Simulation summary

Within r2SCAN with semicore states, an O atom (bonded to 3 Ga at 1.87 to 1.97 Å) in amorphous In-Ga-O with In:Ga = 1:5 (pristine, quenched model 1) (remark: such values missed their lab check; a learned potential made the glass) is found to have a ¹⁷O quadrupole coupling C_Q (eQV_zz/h) of 5.65 MHz.
An O atom (bonded to 3 In and 1 Ga; 2.88 Å from the defect) at interstitial H (charge -1; as a hydroxyl; nearest metals Ga at 2.3 Å, Ga at 2.4 Å, Ga at 2.5 Å, In at 2.5 Å and In at 2.8 Å) in amorphous indium gallium zinc oxide with an atomic ratio of In:Ga:Zn = 2:3:1 was studied in DFT-r2SCAN (remark: such values missed their lab check; a learned potential made the glass; it may ionize in a larger cell; metals trap two of the electrons, and in HSE06 such forms are almost never as stable as charge +1; the sign means little, as η is near 1), where its ¹⁷O quadrupole coupling C_Q (eQV_zz/h) equals -2.88 MHz and its quadrupolar asymmetry equals 0.99.
An O atom (bonded to 2 In and 1 Ga; to 3 In and 1 Ga without the defect; 1.67 Å from the defect) at an O vacancy (charge +2; the missing O was bonded to 3 In; nearest metals In at 1.9 Å, In at 2.3 Å, In at 2.4 Å, In at 3.1 Å and Ga at 3.2 Å) in amorphous In-Ga-O with In:Ga = 1:1 was studied in DFT-r2SCAN (remark: such values missed their lab check; a learned potential made the glass; the sign means little, as η is near 1), where its ¹⁷O quadrupole coupling C_Q (eQV_zz/h) equals 4.56 MHz and its quadrupolar asymmetry equals 0.94.
An O atom (bonded to 2 In and 2 Zn; 3.09 Å from the defect) at interstitial H (charge -1; as H on metal; nearest metals Zn at 1.7 Å, Zn at 1.8 Å, In at 2.7 Å, Zn at 2.7 Å and Zn at 2.9 Å) in amorphous In-Zn-O with In:Zn = 1:3 was studied in HSE06 on r2SCAN geometries (remark: such values missed their lab check; a learned potential made the glass; usually not the lowest form at this charge), where its ¹⁷O quadrupole coupling C_Q (eQV_zz/h) equals -1.36 MHz.
An O atom (bonded to 2 In, 1 Ga and 1 Zn; 3.44 Å from the defect) at an O vacancy holding two H (charge 0; as two H on metals; the missing O was bonded to 2 In and 2 Zn; nearest metals In at 2.2 Å, In at 2.2 Å, Zn at 2.6 Å, Zn at 3.1 Å and In at 3.7 Å) in amorphous indium gallium zinc oxide with an atomic ratio of In:Ga:Zn = 2:1:2 was studied in DFT-r2SCAN (remark: such values missed their lab check; a learned potential made the glass), where its ¹⁷O quadrupole coupling C_Q (eQV_zz/h) equals 1.04 MHz and its quadrupolar asymmetry equals 0.60.
Within DFT-r2SCAN, an O atom (bonded to 3 In; 2.85 Å from the defect) at an O vacancy holding two H (charge +2; as one H on metal and a hydroxyl; the missing O was bonded to 1 In and 2 Ga; nearest metals Ga at 1.7 Å, Ga at 2.2 Å, In at 2.4 Å, In at 3.2 Å and Ga at 3.4 Å) in amorphous In-Ga oxide (In:Ga = 3:1) (remark: such values missed their lab check; a learned potential made the glass; includes a lasting rearrangement of the glass) is found to have a ¹⁷O quadrupole coupling C_Q (eQV_zz/h) of 5.43 MHz and a quadrupolar asymmetry of 0.20.
An O atom (bonded to 2 In and 2 Zn at 1.99 to 2.63 Å) in amorphous InGaZnO4 of low density (5.24 g/cm³) (defect-free, quenched sample 7) was studied in LAK on r2SCAN geometries (remark: such values missed their lab check; a learned potential made the glass), where its ¹⁷O quadrupole coupling C_Q (eQV_zz/h) equals 2.03 MHz.
An O atom (of a hydroxyl; neighbours Zn at 1.97 Å (which has 4 O), Zn at 2.02 Å (4 O), In at 2.24 Å (6 O); H at 1.006 Å; 1.01 Å from the defect) at interstitial H (charge +1; as a hydroxyl; nearest metals Zn at 2.2 Å, Ga at 2.4 Å, Zn at 2.4 Å, In at 2.6 Å and In at 2.8 Å) in amorphous indium gallium zinc oxide with an atomic ratio of In:Ga:Zn = 2:1:1 was studied in DFT-r2SCAN (remark: such values missed their lab check; a learned potential made the glass), where its ¹⁷O quadrupole coupling C_Q (eQV_zz/h) equals -3.68 MHz and its quadrupolar asymmetry equals 0.56.